First-principles data

[AMSET (r2SCAN's bands fitted to HSE06's, with spin-orbit coupling)] LuAgCd2Te4 in I-42m, temperature: 300, bands: hse06, carriers: electrons, doping: 19: AMSET electron mobility along the second-best axis at room temperature = 156 cm² V⁻¹ s⁻¹, Fröhlich scattering fraction for electrons in the impurity-free crystal at room temperature = 97 %, 1/τ_POP (electrons, pure crystal, 300 K) = 50.5 per ps, electrical conductivity σ calculated with AMSET for 10¹⁹ cm⁻³ electron doping at room temperature = 356 S/cm, AMSET-predicted Seebeck coefficient α at room temperature for 10¹⁹ cm⁻³ electron doping = -138 μV/K
[DFT (r2SCAN)] BaSrSeS in R3m, temperature: 300, carriers: electrons, doping: 19: AMSET electron mobility along the second-best axis at room temperature = 27 cm² V⁻¹ s⁻¹, Fröhlich scattering fraction for electrons in the impurity-free crystal at room temperature = 99 %, 1/τ_POP (electrons, pure crystal, 300 K) = 154.0 per ps, electron mobility at n = 10¹⁹ cm⁻³ and 300 K (AMSET) = 60 cm² V⁻¹ s⁻¹, electrical conductivity σ calculated with AMSET for 10¹⁹ cm⁻³ electron doping at room temperature = 97 S/cm, peak n-type ZT at room temperature with an assumed lattice thermal conductivity = 0.39
[DFT (r2SCAN)] ZnSiN2 in I-42d, temperature: 300, carriers: electrons, doping: 19: AMSET electron mobility along the second-best axis at room temperature = 427 cm² V⁻¹ s⁻¹, electrical conductivity σ calculated with AMSET for 10¹⁹ cm⁻³ electron doping at room temperature = 250 S/cm, deformation potential constant E1 for electrons = 4.1 eV, high-frequency dielectric constant used as input to AMSET = 4.8
[DFT (r2SCAN)] aluminium antimonate (AlSbO4) in P2/c, temperature: 300, carriers: electrons, doping: 19: AMSET electron mobility along the second-best axis at room temperature = 267 cm² V⁻¹ s⁻¹, Fröhlich scattering fraction for electrons in the impurity-free crystal at room temperature = 89 %, electron mobility at n = 10¹⁹ cm⁻³ and 300 K (AMSET) = 133 cm² V⁻¹ s⁻¹, electrical conductivity σ calculated with AMSET for 10¹⁹ cm⁻³ electron doping at room temperature = 212 S/cm, deformation potential constant E1 for electrons = 9.3 eV, high-frequency dielectric constant used as input to AMSET = 3.8
[DFT (r2SCAN)] Na4CdO3 in Imm2, temperature: 300, carriers: electrons, doping: 19: AMSET electron mobility along the second-best axis at room temperature = 42 cm² V⁻¹ s⁻¹, Fröhlich scattering fraction for electrons in the impurity-free crystal at room temperature = 98 %, 1/τ_POP (electrons, pure crystal, 300 K) = 116.0 per ps, deformation potential constant E1 for electrons = 0.9 eV, high-frequency dielectric constant used as input to AMSET = 3.3, static dielectric constant εs (AMSET input) = 9.9
[DFT (r2SCAN)] SnGe2O6 in P-31m, temperature: 300, carriers: electrons, doping: 19: AMSET electron mobility along the second-best axis at room temperature = 341 cm² V⁻¹ s⁻¹, Fröhlich scattering fraction for electrons in the impurity-free crystal at room temperature = 93 %, 1/τ_POP (electrons, pure crystal, 300 K) = 20.2 per ps, electron mobility at n = 10¹⁹ cm⁻³ and 300 K (AMSET) = 199 cm² V⁻¹ s⁻¹, electrical conductivity σ calculated with AMSET for 10¹⁹ cm⁻³ electron doping at room temperature = 318 S/cm, peak n-type ZT at room temperature with an assumed lattice thermal conductivity = 0.10